compound & space group & case & method & remark & result \\
\hline
Cd1 Pb1 Se1 Te1 & P4/nmm & - & PBEsol+D3(BJ) & - & n(193 nm) 1.250; absorption index k at 193 nm 1.668 \\
Ag3 Mg1 & Pmmn & - & DFT (PBEsol) & doubtful: two programs disagree under PBEsol & n(193 nm) 0.867 \\
S3 Se1 Ta8 & I4mm & at a pressure of 12 GPa & rev-vdW-DF2 & doubtful & n(193 nm) 1.972 \\
As1 Ga1 Pt5 & P4/mmm & - & DFT (PBEsol) & doubtful: two programs disagree under PBEsol & n(193 nm) 1.903 \\
Tl2Al2Se3S & Pm & - & mBEEF & doubtful & n(193 nm) 1.859 \\
Mg2 Y3 & P4/mmm & - & DFT (PBEsol) & doubtful & n(193 nm) 0.879 \\
Co1 Si1 Ta1 & P-42m & - & TASK & doubtful & n(193 nm) 1.859 \\
Pt4 Si3 Sr2 & I-4m2 & -3% (100) biaxial strain & r2SCAN meta-GGA & - & n(193 nm) 1.548; absorption index k at 193 nm 1.623 \\
NiPt3Si8 & Pm-3m & - & r2SCAN meta-GGA & doubtful: two programs disagree under PBEsol & n(193 nm) 2.080 \\
Ag2 Au2 Ga1 & P4/mbm & - & r2SCAN meta-GGA & doubtful: two programs disagree under PBEsol & n(193 nm) 1.148 \\
C6 Si1 Sn1 & Amm2 & uniaxially strained by -1% along [010] & mBEEF & - & n(193 nm) 1.017; absorption index k at 193 nm 0.969 \\
H6 Pd1 Sr1 & R-3m & - & DFT (PBEsol) & - & n(193 nm) 1.694; absorption index k at 193 nm 0.918; long-wavelength refractive index n$_∞$ averaged over polarisation directions 2.441; optical birefringence (extraordinary minus ordinary) 0.081 \\
Al2 Au5 & C2/c & - & r2SCAN meta-GGA & doubtful: two programs disagree under PBEsol & n(193 nm) 1.420 \\
O6 Sb2 Sn1 & C2/c & - & r2SCAN meta-GGA & - & n(193 nm) 1.961; absorption index k at 193 nm 1.067 \\
Nb1 S4 Ta1 & P2/m & - & v2-sregTM & - & n(193 nm) 2.230; absorption index k at 193 nm 2.149 \\
Al1 Ga4 P5 & I-4m2 & at a pressure of 4.5 GPa & r2SCAN meta-GGA & doubtful & n(193 nm) 1.764 \\